r2SCAN run on CdLi8 [I4/mmm, no. 139], (301)-oriented surface finished: surface energy = 0.56 J/m²
r²SCAN+U+rVV10 run on In2V2O7 [Fd-3m], (111) surface (remark: may be polar) finished: surface energy = 1.10 J/m²
r²SCAN+U run on Ba8Ca8CrF56Mo7 [P1, no. 1], (011)-oriented surface finished: surface energy = 0.55 J/m²
r2SCAN run on CuPd2Pt [Cmmm, no. 65], (010)-oriented surface finished: surface energy = 1.91 J/m²
r²SCAN+rVV10 run on AgInMg2Se4 [Cm, no. 8], (20-1)-oriented surface finished: surface energy = 0.51 J/m²
PBEsol run on As2BaCu4 [R-3m, no. 166], (11-20)-oriented surface finished: surface energy = 0.81 J/m²
r2SCAN run on N9Si3Y5 [Cmce, no. 64], (111)-oriented surface (remark: perhaps lowered by a distortion) finished: surface energy = 1.98 J/m²
r2SCAN run on β-Sn [I41/amd, no. 141], (301)-oriented surface (remark: perhaps lowered by a distortion) finished: surface energy = 0.49 J/m²; vs experimental value: Sn (I41/amd): mean surface energy = 0.673 J/m² (at melting point, in vacuum, zero creep)
r2SCAN run on CdMgP4Sn2 [I-4, no. 82], (100)-oriented surface finished: surface energy = 0.77 J/m²
r2SCAN run on Zr3S [P42/n], (101) surface finished: surface energy = 1.63 J/m²
r²SCAN+U run on inverse trirutile Cr2WO6 [P42/mnm], (211) surface finished: surface energy = 1.53 J/m²
r2SCAN run on ScNb2Al4 [I4/mmm], (110) surface finished: surface energy = 1.89 J/m²
r2SCAN run on Fe5Th [P6/mmm, no. 191], (11-22)-oriented surface finished: surface energy = 2.07 J/m²
r2SCAN run on Mn3N [P6322, no. 182], (11-21)-oriented surface finished: surface energy = 1.58 J/m²
r2SCAN run on AlNbPd6 [P4/mmm, no. 123], (112)-oriented surface finished: surface energy = 1.57 J/m²
r2SCAN run on HHfSb [P-6m2, no. 187], (20-21)-oriented surface finished: surface energy = 1.20 J/m²
r2SCAN run on BRh6Ti2 [Fm-3m, no. 225], (110)-oriented surface finished: surface energy = 2.61 J/m²
r²SCAN+rVV10 run on Br2La2N [R-3m, no. 166], (0001)-oriented surface finished: surface energy = 0.12 J/m²
r2SCAN run on MgPd6Sb [Fm-3m, no. 225], (100)-oriented surface finished: surface energy = 1.47 J/m²
r2SCAN run on PtScZn2 [Pmmn, no. 59], (021)-oriented surface finished: surface energy = 1.30 J/m²
r2SCAN run on CTeY2 [R-3m, no. 166], (10-17)-oriented surface finished: surface energy = 0.80 J/m²
r²SCAN+rVV10 run on CeHf2N4 [Pnma, no. 62], (001)-oriented surface finished: surface energy = 1.54 J/m²
r2SCAN run on Ca2ZnSi2O7 [P-421m], (111) surface finished: surface energy = 1.15 J/m²
r²SCAN+rVV10 run on InRb [R-3m, no. 166], (0001)-oriented surface finished: surface energy = 0.07 J/m²
r2SCAN run on Ca2N2Pt [Immm, no. 71], (101)-oriented surface finished: surface energy = 0.90 J/m²
r²SCAN+rVV10 run on GeHgS [Pmmn, no. 59], (012)-oriented surface finished: surface energy = 0.30 J/m²
r2SCAN run on K2OS3U [Pnma, no. 62], (201)-oriented surface (remark: may be polar) finished: surface energy = 0.33 J/m²
r²SCAN+rVV10 run on AgI3In2 [Pnma, no. 62], (100)-oriented surface finished: surface energy = 0.25 J/m²
r2SCAN run on CuGe24Sc4V23 [C2, no. 5], (010)-oriented surface finished: surface energy = 1.67 J/m²
r2SCAN run on Ca7Cu16MgS16 [P-3m1, no. 164], (10-10)-oriented surface finished: surface energy = 0.75 J/m²
r2SCAN run on tau-B6Ni20Ti3, (111)-oriented surface, non-spin-polarized finished: surface energy = 2.44 J/m²
r2SCAN run on Nb2ScSi2 [P4/mbm, no. 127], (211)-oriented surface finished: surface energy = 2.22 J/m²